Task: estimate the ωB97X-D3(BJ) result for gaseous CoF(CO)⁺ (quartet, cation of: carbonylfluorocobalt).
Answer: Co-F distance 1.697 Å, Co-C distance 2.092 Å and C-Co-F angle 180 degrees